Task: estimate the MEAM (force field) result for 4H-SiC in P6<sub>3</sub>mc, No. 186 (started as P63mc).
Answer: ΔE (vs. P3m1 phase) 2.19 meV per atom

Q: What does rev-vdW-DF2 give for CdSnO<sub>2</sub> in P4mm, No. 99?
A: The atomic volume is 17.4 Å³/atom.

Task: estimate the revPBE+D3(BJ) result for Zn<sub>6</sub>S<sub>2</sub>Se<sub>3</sub>Te in P3m1, No. 156 (+3% shear strain between [0001] and [1-100]).
Answer: calculated direct band gap 0.438 eV

Task: estimate the r²SCAN result for SnSi<sub>2</sub>Ge<sub>3</sub> in Imm2, No. 44 (+0.5% uniaxial strain along [001]).
Answer: lowest optical phonon frequency at Γ (imaginary shown as negative) 73.56 cm^-1

Q: What does GGA-PBEsol give for Si<sub>3</sub>GeO<sub>8</sub> in C2/m, No. 12?
A: The density is 4.815 g/cc, the mean distance to the closest neighbouring atom is 1.775 angstrom, the lattice parameter a is 8.472 angstrom, the lattice parameter b is 5.460 angstrom, the lattice constant c is 4.248 angstrom and the angle between the a and c axes of the conventional cell is 90.45 °.

Task: estimate the RPBE result for Ru<sub>2</sub>CoPtSi<sub>8</sub> in P4mm, No. 99 (remark: doubtful: it includes the strain energy of another functional's geometry).
Answer: formation energy from the elements -0.31 eV atom⁻¹

Q: What does GGA-PBE give for calcite CaCO<sub>3</sub> in R-3c, No. 167 (+0.8% biaxial strain in the (0001) plane) (remark: doubtful)?
A: The CBM effective mass is 1.89 m₀.

Task: estimate the GGA-PBEsol result for ZrS<sub>2</sub> in P2<sub>1</sub>/c, No. 14 (remark: doubtful: it includes the strain energy of another functional's geometry).
Answer: formation energy from the elements -1.58 eV atom⁻¹
In the lab, ZrS2 (P-3m1) shows a formation enthalpy of -135.3 kcal/mol (298 K).

Q: What does GGA-PBEsol give for Ni<sub>4</sub>SiPd<sub>3</sub> in Pm, No. 6 (spins ferromagnetic)?
A: The atomic volume is 12.1 Å³/atom.

Task: estimate the GGA-PBEsol result for Ta<sub>2</sub>Nb<sub>2</sub>WC<sub>5</sub> in R-3m, No. 166 (remark: doubtful: the k-mesh, or the interpolation on it, may be too coarse).
Answer: mean density of states in a window of roughly ±0.2 eV centred on E<sub>F</sub> 0.368 states/eV per atom

Task: estimate the GGA-PBE result for Pr<sub>3</sub>FeGeSi in Pnma, No. 62.
Answer: lattice parameter a 12.00 angstrom, lattice parameter b 4.288 angstrom and lattice constant c 11.66 angstrom

Task: estimate the GGA-PBE result for GaInPSb in Pmm2 (+2% biaxial strain in the (001) plane).
Answer: lowest optical phonon frequency at Γ (imaginary shown as negative) 57.12 cm^-1